Simulation summary

At the DFT-r2SCAN level, a He interstitial defect in niobium trialuminide (I4/mmm) (lowest-energy site, He coordinated by 5 Al) shows a net Bader charge of helium of -0.27 e and a V_Bader(He) of 4.5 Å³. According to DFT-r2SCAN, He interstitial migration in ruthenium monosilicide (Pm-3m) (highest saddle point along the three-dimensional migration path, He adjacent to 2 Ru and 3 Si) has a net Bader charge of helium of -0.14 e and a V_Bader(He) of 3.3 Å³. At the DFT-PBEsol level, (0001) cleavage with He occupying interstitial sites on the fracture plane in cobalt (P63/mmc) (Γ_He = 4.78 nm⁻² (1 per 4 primitive 2D cells), cell charge q = 0, cleavage between atomic planes spaced by 1.98 Å, pre-cleavage state with He in the host) shows a net Bader charge of helium of -0.15 e, a minimum He-Co distance of 1.645 angstrom, a He magnetic moment of 0.02 μ_B and a length increase ΔL perpendicular to the sheet of 0.26 angstrom. According to DFT-r2SCAN, (111) cleavage with He occupying interstitial sites on the fracture plane in rhodium (Fm-3m) (Γ_He = 4.0 nm⁻² (1 per 4 primitive 2D cells), cell charge q = 0, cleavage between atomic planes spaced by 2.19 Å, pre-cleavage state with He in the host) (remark: r2SCAN probably overstates the clean faces' magnetism) has a net Bader charge of helium of -0.09 e, a minimum He-Rh distance of 1.741 angstrom and a length increase ΔL perpendicular to the sheet of 0.27 angstrom. At the DFT-r2SCAN level, an extra He atom in amorphous Ti35Si22N43 (in one cell, at the most stable site, with nearby atoms N 2.62, N 2.73, Si 2.91, Ti 3.01, Ti 3.07, Ti 3.52, Ti 3.65 Å away) (remark: a lowest site has an imaginary mode, so a lower one may exist; a learned potential made the glass) shows a QTAIM charge on He of -0.04 e, an estimated helium partial volume v_He of 1.7 Å³ and a maximum atomic displacement in the host (occurring for Si) of 0.73 angstrom.